Crystal & Space group & Theory & Remark & ΔH_f [eV atom⁻¹] \\
\hline
orthorhombic TiIn & Pmma & HSE & doubtful: it includes the strain energy of another functional's geometry & -0.13 \\
orthorhombic In₃Ga₂PAs₄ & Imm2 & PET-OMat-S (machine-learned potential) & - & -0.26 \\